Simulation summary

When Sn2Te3 (tin telluride) [#166] (ε_biax = +3.6% in the (0001) plane) is calculated with LDA (VWN), the density of states within about 0.2 eV of the Fermi level is 0.560 states/eV per atom.
We ran optB88-vdW on V3Ge (vanadium germanide) [#63] and found that its density of states within about 0.2 eV of the Fermi level is 0.772 states/eV per atom.
We ran DFT-LDA on FePdS2 [P-6m2] (-3% uniaxial strain along [0001]) and found that its density of states within about 0.2 eV of the Fermi level is 0.789 states/eV per atom, its mean Fermi velocity is 3.074 10⁵ m/s, its largest spin moment on one atom is 0.000 μB, its energy relative to the unstrained cell is 18.98 meV/atom and its uniaxial stress, positive in tension is -14.76 GPa.
When TaPd6Zn intermetallic [#123] (under 12 GPa) is calculated with DFT-LDA (remark: doubtful), the density of states within about 0.2 eV of the Fermi level is 0.415 states/eV per atom.